Relaxed structures from a DFT study of the gas-phase ligand exchange WH2Cl3 + SiH4 → WH3Cl2 + SiH3Cl

They can include metastable forms and fragments. Learned potentials proposed many of the starting structures.

The reactants' complex (3 Cl, 6 H, 1 Si and 1 W atoms, doublet), relaxed in ωB97X-D3(BJ):
11
pbc="F F F"
W 0.738 0.679 0.809
Cl 2.066 2.084 1.933
Cl 2.17 -0.152 -0.793
Cl -1.154 1.953 0.484
H -0.235 0.046 2.01
H 1.096 -0.799 1.5
Si -0.935 -0.724 -1.249
H -2.396 -0.765 -1.021
H -0.538 0.423 -2.081
H -0.416 -2.002 -1.781
H -0.397 -0.743 0.187
